First-principles data

GW (G0W0 from PBE) gives tetragonal HfTiO4 [No. 119] (+2.4% biaxial strain in the (001) plane, other dimensions held) a theoretical smallest direct gap of 4.036 eV.
PBEsol gives monoclinic TaVSe5 [No. 6] a density of 5.377 g/cm³, a mean distance to the nearest neighbour of 2.383 Å, a lattice constant a of 6.550 Å, a lattice constant b of 3.878 Å, a lattice constant c of 7.622 Å and a β of the conventional cell of 90.39 °.
PBE predicts that monoclinic Mg4SSe2Te [No. 6] has a volume of 27.5 Å³/atom.
WC predicts that hexagonal ZrMoN2 [No. 187] (at 2.5 GPa) has a theoretical band gap of 0.00 eV.
SevenNet-l3i5 (machine-learned potential) predicts that rhombohedral CuInTe2 [No. 166] has a formation energy of -0.12 eV/atom. Experimentally, CuInTe2 (I-42d) has a formation enthalpy of -107.1 kJ/mol.
MACE-MPA-0 (machine-learned potential) predicts that monoclinic Sc4HfGeSi2O14 [No. 8] has a formation energy of -3.23 eV/atom.
GW (G0W0 from PBE) predicts that sphalerite ZnSe (+3% biaxial strain in the (001) plane, other dimensions held) has a theoretical band gap of 2.01 eV. Measurements on unstrained ZnSe (F-43m) find a band gap of 2.58 eV (298 K, direct).
HSE06@PBE predicts that monoclinic Ga6AlP2As5 [No. 8] (+1% uniaxial strain along [100]) (remark: doubtful: the k-mesh, or the interpolation on it, may be too coarse) has a theoretical band gap of 1.42 eV.
PW91 gives HgZn2S2Se [Imm2] (remark: doubtful) a hole mass (harmonic mean over directions) of 0.215 m_e.
PBE predicts that CuBi [P63/mmc] (+2.4% uniaxial strain along [1-100]) has a density of states within about 0.2 eV of the Fermi level of 0.425 states/eV per atom, a mean Fermi velocity of 8.376 10⁵ m/s, an energy relative to the unstrained cell of 2.194 meV/atom and a uniaxial stress, positive in tension of 1.454 GPa.
PBEsol0 predicts that rhombohedral LiCuO2 [No. 166] (remark: not the ground state) has a largest spin moment on one atom of 0.964 μB.
LDA (VWN) gives orthorhombic Ru2CuNi [No. 47] (+3% biaxial strain in the (001) plane, other dimensions held) a density of states within about 0.2 eV of the Fermi level of 1.255 states/eV per atom and a mean Fermi velocity of 3.160 10⁵ m/s.